When YNiO$_3$ (space group #194) is calculated with LDA, the calculated band-gap energy is 0.00 eV.
We ran PW91 on Fe$_2$CoNiB$_4$ (space group #25) (1 + 1 superlattice) (remark: doubtful: the average over energy may be far from the value at the Fermi level itself, and can even change the other way) and found that its D(E) averaged from about 0.4 eV below to about 0.4 eV above E$_F$ is 0.490 states/eV per atom and its spin polarization around the Fermi energy is -8.35 %.
When CaLaPbSn$_5$ (space group #25) (3 + 3 superlattice) is calculated with PBEsol, the formation energy is -0.53 eV/atom.
We ran PBE+D3(BJ) on ordered Mo$_{0.5}$W$_{0.5}$S$_{0.5}$Se$_{1.5}$ (space group #156) (1 + 1 superlattice) and found that its conduction-band effective mass is 0.53 mₑ.
We ran PBE+D3(BJ) on a free-standing 2D crystal of ZrSeTe (two layers, turned 180°, Se over Zr) and found that its D(E) averaged from about 0.2 eV below to about 0.2 eV above E$_F$ is 0.264 states/eV per atom and its binding energy per unit area between the two layers is 0.437 J m⁻².
We ran PBE+D3(BJ) on ordered Zr$_{0.5}$Ti$_{0.5}$SeS (space group #164) (2 + 2 superlattice) and found that its D(E) averaged from about 0.4 eV below to about 0.4 eV above E$_F$ is 0.204 states/eV per atom, its G$_H$ is 28.65 GPa, its VRH Young's modulus is 68.88 GPa, its elastic stiffness coefficient c$_{11}$ is 122.2 GPa, its elastic stiffness coefficient c$_{12}$ is 24.15 GPa and its elastic stiffness coefficient c$_{13}$ is 10.15 GPa.
We ran PBEsol on Ta$_4$CN$_2$ (space group #119) and found that its V/N is 11.8 Å3/atom.
We ran HSE06@PBE on ordered In$_{0.5}$Al$_{0.5}$As$_{0.5}$P$_{0.5}$ (space group #25) and found that its calculated band-gap energy is 1.79 eV.